Calculated properties

In$_\text{Al}$ in Ga$_4$AlAsSb$_4$ in R3m, No. 160 (1/4 substitution) was studied in SevenNet-l3i5 (machine-learned potential), where its substitutional energy equals 0.25 eV.

As substituting for Zn (site 2 of 2) in 4H-ZnS in P63mc (1 in 16) was studied in r2SCAN+rVV10, where its substitutional energy equals 4.29 eV.

Within r2SCAN+SOC, Ge$_\text{As}$ (site 2 of 2) in In$_6$PAs$_2$Sb$_3$ in P3m1, No. 156 (1/6 substitution) (remark: doubtful: it includes the strain energy of another functional's geometry) is found to have a substitutional energy of 1.16 eV.

Within r2SCAN+rVV10, Sc$_\text{Sn}$ in Cu$_2$ZnSnS$_4$ in I-4, No. 82 (1/4 substitution) is found to have a substitutional energy of -3.10 eV.

Sn$_\text{Lu}$ in beta-Lu$_2$Si$_2$O$_7$ (1/6 substitution) was studied in r2SCAN, where its substitutional energy equals 7.28 eV.

Within PET-MAD-S 1.6 (machine-learned potential), Lu substituting for Y in Y2CuAs2 in P63/mmc (1 in 12) is found to have a substitutional energy of 0.32 eV.

Al$_\text{In}$ in MgCu$_4$In in F-43m, No. 216 (1/4 substitution) was studied in SG4, where its substitutional energy equals -0.02 eV.

Rh$_\text{Mo}$ in rhombohedral MoS$_2$ (1/16 substitution) was studied in rVV10, where its substitutional energy equals 3.90 eV.